Computed values

Crystal, Space group, Functional, Remark, Result
cubic Ca-Mg-Ag-In compound CaMgAgIn, F4̄3m, DFT-r2SCAN, -, volume-normalised absorption cross-section of a small spherical particle in water over 400–700 nm 24 μm²/μm³; volume-normalised absorption cross-section of a small spherical particle in water over 700–1350 nm 3.6 μm²/μm³
monoclinic barium platinum arsenide Ba₆PtAs₂, C2/m, r2SCAN+rVV10, -, rigidity modulus 5.7 GPa; Young's modulus E 15.0 GPa; Poisson's ratio 0.32; ρ 4.33 g/cm3; bulk modulus B 13.4 GPa; universal elastic anisotropy (A_U) 2.9
rhombohedral Zr-Mn-Co-Ir compound Zr₃MnCo₇Ir, R3m, DFT-r2SCAN, -, N(E_F) 0.81 per eV per atom
triclinic vanadium sulfide V₃S₅, P1̄, DFT-r2SCAN, -, d ln μ/d ln V of the magnetic moment μ 0.35; bulk modulus B 64.0 GPa
orthorhombic Y-Ni-Rh compound YNi₄Rh, Cmmm, DFT-r2SCAN, "metallic, and in good metals electrons carry most of the heat", bulk/shear modulus ratio 2.17; P-wave velocity V_P 5.63 km s⁻¹; transverse sound velocity 3.01 km s⁻¹; mean sound velocity v_m 3.36 km s⁻¹; Debye characteristic temperature 416 K; minimum lattice thermal conductivity κ_min 1.1 W m-1 K-1
tetragonal Y-Zr-Ir compound Y₃ZrIr₄, P4/mmm, DFT-r2SCAN, -, incompressibility 151 GPa
rhombohedral barium molybdenum oxide Ba₃Mo₂O₉, R3̄c, r2SCAN shifted to the HSE06 gap, -, long-wavelength refractive index 2.12; electronic contribution to the dielectric constant 4.49; RI at 589 nm 2.18; birefringence in the long-wavelength limit 0.119; birefringence at 589 nm 0.132; constringence 26
tetragonal Y-Rh-Pt-Ga compound Y₂Rh₃PtGa₄, P4̄m2, DFT-r2SCAN, -, principal component of the electric field gradient at the yttrium site 2.28 ×10²¹ V/m²; (V_xx − V_yy)/V_zz at the Y site 0.11
orthorhombic lithium molybdenum oxide Li₃MoO₄, Pmmn, r2SCAN+U, -, Mo–O nearest-neighbor distance 1.81 Å; Li–O nearest-neighbor distance 1.97 Å
Na5AuO3, C2/m, DFT-r2SCAN, -, mean Bader effective charge Q_B of Na 0.84 e; mean Bader effective charge Q_B of Au 0.06 e; mean Bader effective charge Q_B of O -1.41 e
CsGeIBr2, P4/mmm, DFT-HSE06, -, theoretical bandgap energy 0.68 eV
ilmenite-type ZnGeO₃, R3̄, GW (G0W0@r2SCAN), -, "theoretical smallest direct band-gap energy E_g,dir 5.19 eV; VBM quasiparticle weight Z 0.79; Z(CBM) 0.84; theoretical fundamental gap including spin–orbit effects 4.97 eV; theoretical min. direct gap (incl. SOC) 5.19 eV"